Calculated properties

Formula	Space group	System	Method	Remark	Electron affinity (EA) [eV]	expt.
monoclinic ordered GaSe0.75S0.25	Cm, #8	two-dimensional crystal, 1-layer	rVV10	doubtful	4.24	-
rhombohedral GeSb2Se4	R3m, #160	two-dimensional crystal, 1-layer	DFT-PBE	doubtful	5.70	-
monoclinic BiSb3Se3Te3	Cm, #8	two-dimensional crystal, 2-layer-thick film	DFT-HSE06	doubtful	4.91	-
AlGa2N3	Fmm2	sheet, 2 layers	rVV10	-	3.71	-
hexagonal GaSe	P-6m2, #187	two-dimensional crystal, 4-layer-thick film	PBE+D3(BJ)	-	4.08	GaSe (phase not stated): electron affinity 3.35 eV
monoclinic HfSSe	Cm, #8	two-dimensional crystal, 1-layer	DFT (LDA)	doubtful	5.35	-
GaAl4As4Sb	R3m	(11-20) surface, 4.1 Å film	DFT-PBE	-	3.59	-
(001)-oriented B1 AgCl surface	-	11.2 Å thin film	DFT-PBE	-	4.49	AgCl (Fm-3m): electron affinity 3 eV